Simulation summary

r²SCAN gives an ordered alloy with Sc on 1 of 8 Ga sites in GaN (P63mc) (wurtzite structure, neutral Ga7ScN8 cell of symmetry P3m1, in tension along [0001], other stresses relaxed) a distance between the Ga-N neighbours that the load stretches most (at 0% tensile strain) of 1.972 Å, a distance between the Ga-N neighbours that the load stretches most (at 1% tensile strain) of 1.983 Å, a distance between the Ga-N neighbours that the load stretches most (at 2.5% tensile strain) of 2.003 Å, a distance between the Ga-N neighbours that the load stretches most (at 5% tensile strain) of 2.043 Å, a distance between the Ga-N neighbours that the load stretches most (at 7.5% tensile strain) of 2.092 Å and a distance between the Ga-N neighbours that the load stretches most (at 10% tensile strain) of 2.154 Å.